SrBaSb4 (space group Pm, no. 6) / r²SCAN+rVV10 / unsigned quadrupole coupling constant (QCC) of Sr: 13.5 MHz / highest zero-field quadrupole resonance frequency of the Sr nuclei: 2.25 MHz
Sc2Rh3Zn2 (space group C2/m) / r2SCAN / unsigned quadrupole coupling constant (QCC) of Zn: 13.3 MHz / highest zero-field quadrupole resonance frequency of the Zn nuclei: 3.63 MHz
CsRbKH3 (space group P21/m) / r²SCAN+rVV10 / unsigned quadrupole coupling constant (QCC) of Rb: 9.93 MHz / highest zero-field quadrupole resonance frequency of the Rb nuclei: 5.07 MHz / Vzz at the K nucleus: 1.73 ×10²¹ V/m² / EFG asymmetry (K): 0.49 / unsigned quadrupole coupling constant (QCC) of K: 2.52 MHz / highest zero-field quadrupole resonance frequency of the K nuclei: 1.31 MHz
IrNaK2F6 (space group I4/m, no. 87) / r2SCAN / unsigned quadrupole coupling constant (QCC) of Na: 0.384 MHz / highest zero-field quadrupole resonance frequency of the Na nuclei: 0.192 MHz
Ga2Ag3Ba (space group Cmcm, no. 63) / r2SCAN / unsigned quadrupole coupling constant (QCC) of Ga: 13.9 MHz / highest zero-field quadrupole resonance frequency of the Ga nuclei: 7.56 MHz
Na3LiFeH6 (space group R-3m) / r2SCAN / unsigned quadrupole coupling constant (QCC) of H: 0.049 MHz / highest zero-field quadrupole resonance frequency of the H nuclei: 0.039 MHz
CuPt3Mg2 (space group Cmmm, no. 65) / r2SCAN / unsigned quadrupole coupling constant (QCC) of Cu: 8.36 MHz / highest zero-field quadrupole resonance frequency of the Cu nuclei: 4.38 MHz
Na3Co2SbO6 (space group C2/m) / r²SCAN+U / unsigned quadrupole coupling constant (QCC) of Sb: 37.0 MHz / highest zero-field quadrupole resonance frequency of the Sb nuclei: 10.8 MHz
PdMg4Sr (space group Pmma, no. 51) / r2SCAN / unsigned quadrupole coupling constant (QCC) of Pd: 50.6 MHz / highest zero-field quadrupole resonance frequency of the Pd nuclei: 14.0 MHz
InMgCa (space group I4/mmm, no. 139) / r2SCAN / unsigned quadrupole coupling constant (QCC) of Mg: 4.30 MHz / highest zero-field quadrupole resonance frequency of the Mg nuclei: 1.24 MHz / Vzz at the In nucleus: 5.86 ×10²¹ V/m² / EFG asymmetry (In): 0.00 / unsigned quadrupole coupling constant (QCC) of In: 109 MHz / highest zero-field quadrupole resonance frequency of the In nuclei: 18.2 MHz
TaTi2Zr (space group P4/mmm, no. 123) / r2SCAN / unsigned quadrupole coupling constant (QCC) of Ti: 4.85 MHz / highest zero-field quadrupole resonance frequency of the Ti nuclei: 1.04 MHz / Vzz at the Ta nucleus: 14.4 ×10²¹ V/m² / EFG asymmetry (Ta): 0.00 / unsigned quadrupole coupling constant (QCC) of Ta: 1104 MHz / highest zero-field quadrupole resonance frequency of the Ta nuclei: 237 MHz
ScNiAs (space group P63mc) / r2SCAN / unsigned quadrupole coupling constant (QCC) of Ni: 3.87 MHz / highest zero-field quadrupole resonance frequency of the Ni nuclei: 1.93 MHz / Vzz at the As nucleus: 5.28 ×10²¹ V/m² / EFG asymmetry (As): 0.00 / unsigned quadrupole coupling constant (QCC) of As: 39.7 MHz / highest zero-field quadrupole resonance frequency of the As nuclei: 19.9 MHz
Cu3Na2CsAs2 (space group R-3m, no. 166) / r2SCAN / unsigned quadrupole coupling constant (QCC) of Na: 4.30 MHz / highest zero-field quadrupole resonance frequency of the Na nuclei: 2.15 MHz / Vzz at the Cu nucleus: -7.59 ×10²¹ V/m² / EFG asymmetry (Cu): 0.19 / unsigned quadrupole coupling constant (QCC) of Cu: 40.4 MHz / highest zero-field quadrupole resonance frequency of the Cu nuclei: 20.3 MHz
LaHgGe (space group C2/m) / r2SCAN / unsigned quadrupole coupling constant (QCC) of Ge: 54.9 MHz / highest zero-field quadrupole resonance frequency of the Ge nuclei: 9.13 MHz
Rb-struvite (RbMgPO4·6H2O) / r²SCAN+rVV10 / unsigned quadrupole coupling constant (QCC) of Mg: 3.80 MHz / highest zero-field quadrupole resonance frequency of the Mg nuclei: 1.12 MHz / Vzz at the P nucleus: -0.77 ×10²¹ V/m² / EFG asymmetry (P): 0.85
VLaCa2N4 (space group Pmn2_1, no. 31) / r2SCAN / unsigned quadrupole coupling constant (QCC) of La: 14.2 MHz / highest zero-field quadrupole resonance frequency of the La nuclei: 2.86 MHz / Vzz at the V nucleus: 3.47 ×10²¹ V/m² / EFG asymmetry (V): 0.28 / unsigned quadrupole coupling constant (QCC) of V: 4.36 MHz / highest zero-field quadrupole resonance frequency of the V nuclei: 0.927 MHz